DFT results

compound	space group	case	method	remark	result
Au₂In	I4/mcm	(101) surface, thickness t = 9.1 Å	DFT-PBEsol	-	γ_surf 0.85 J/m2
CuFeSb	-	(100)-oriented slab, about 8 Å thick, with gold in place of the outermost copper	DFT-HSE06	doubtful	E_vac − E_F 4.63 eV